DFT results

compound & system & method & mean Born dynamical charge of Ba [e] & mean Born dynamical charge of Zr [e] & mean Born dynamical charge of O [e] \\
\hline
monoclinic (P21/c) ZrO2 with Ba on 6.25% of the cation sites and compensating vacancies on 3.12% of the O sites & clamped to the polar phase's (001) plane at +2% biaxial strain, in its own lowest orientation, one quasi-random Zr30Ba2O62 cell & r2SCAN+rVV10 & 2.89 & 5.27 & -2.64 \\